First-principles data

We ran r²SCAN on Sr2BN2F (Pnma) and found that its E_f is -2.0 eV/atom.

We ran r²SCAN+rVV10 on Ca8Mn15GeSb16 (Cm) and found that its E_f is -0.6 eV/atom.

When cubic ScNb3N4 (Pm-3m, No. 221) is calculated with r²SCAN, the E_f is -1.4 eV/atom.

We ran r²SCAN+rVV10 on Ba3IrIn (P21/c) and found that its E_f is -0.3 eV/atom.

When monoclinic CaBiMgTaO6 (Pc, No. 7) is calculated with HSE, the E_f is -2.6 eV/atom.

When monoclinic Ga32P32O (Cm, No. 8) (NM calculation) is calculated with r²SCAN+rVV10, the E_f is -0.5 eV/atom.

We ran r²SCAN on cubic Sr2Rh (Fm-3m, No. 225) and found that its E_f is -0.1 eV/atom.

We ran r²SCAN on Ti5Sn2N3 (R-3m) and found that its E_f is -1.3 eV/atom.